DFT results

[DFT-HSE06] Ga3InAsSb3 (R3m): frequency of the lowest Γ-point optical mode (negative values denote imaginary frequencies) = 34.56 1/cm
[DFT-r2SCAN] MgCaSrPAs (Cmc2_1), pressure: 0.5 GPa: frequency of the lowest Γ-point optical mode (negative values denote imaginary frequencies) = 83.23 1/cm
[DFT-HSE06] Al3B2P3As2 (R3m): frequency of the lowest Γ-point optical mode (negative values denote imaginary frequencies) = 69.53 1/cm
[DFT-HSE06] Rh5Ti (Cmmm): frequency of the lowest Γ-point optical mode (negative values denote imaginary frequencies) = 133.3 1/cm
[PET-OMat-S+D3(BJ) (machine-learned potential)] AlIn3P3Sb (Cm): frequency of the lowest Γ-point optical mode (negative values denote imaginary frequencies) = 29.21 1/cm
[MACE-MPA-0 (machine-learned potential)] In4AlAs3Sb2 (R3m), +1.5% biaxial strain in the (0001) plane: frequency of the lowest Γ-point optical mode (negative values denote imaginary frequencies) = 27.03 1/cm
[DFT-PBEsol] BiAgLi2Br6 (R3), (0001) in-plane biaxial strain of +2%: frequency of the lowest Γ-point optical mode (negative values denote imaginary frequencies) = 38.56 1/cm, average high-frequency dielectric constant = 5.034, long-wavelength index of refraction (isotropic average) = 2.244, birefringence Δn (n_e − n_o) = -0.004
[rVV10] SnPtS2Te2 (P3m1), +1% biaxial strain in the (0001) plane (remark: doubtful: it relaxed to a cell whose proportions differ from the given one's by over 8%): frequency of the lowest Γ-point optical mode (negative values denote imaginary frequencies) = 26.45 1/cm
[rVV10] AlAsSiSe (P3m1): frequency of the lowest Γ-point optical mode (negative values denote imaginary frequencies) = 67.13 1/cm
[PET-OMAD-S (machine-learned potential)] Mo2NbZrGe2 (P4mm): frequency of the lowest Γ-point optical mode (negative values denote imaginary frequencies) = 89.22 1/cm
[HSE12] C15 TiCo2 (Fd-3m), +1% biaxial strain in the (110) plane: frequency of the lowest Γ-point optical mode (negative values denote imaginary frequencies) = -108.6 1/cm
[DFT-r2SCAN] Cd5STe4 (Imm2): frequency of the lowest Γ-point optical mode (negative values denote imaginary frequencies) = 29.91 1/cm
[DFT-PBEsol] LaYV2O8 (I-4m2), at 9 GPa: frequency of the lowest Γ-point optical mode (negative values denote imaginary frequencies) = -71.69 1/cm, average high-frequency dielectric constant = 4.433, long-wavelength index of refraction (isotropic average) = 2.105, birefringence Δn (n_e − n_o) = 0.200
[vdW-DF2] HgAg2SiS2Se2 (C2): frequency of the lowest Γ-point optical mode (negative values denote imaginary frequencies) = 22.89 1/cm
[DFT-r2SCAN] Au4CuSn3 (Pmm2): frequency of the lowest Γ-point optical mode (negative values denote imaginary frequencies) = 26.78 1/cm
[DFT-PBEsol] SrCaO2 (R-3m): frequency of the lowest Γ-point optical mode (negative values denote imaginary frequencies) = 137.9 1/cm, average κ_L at 300 K = 7.717 W/m-K, 300 K lattice thermal conductivity (LTC) transverse to the c axis = 7.775 W/m-K, c-axis lattice thermal conductivity at 300 K = 7.602 W/m-K, mean κ_lat of the monoisotopic crystal at T = 300 K = 7.764 W/m-K, average high-frequency dielectric constant = 3.894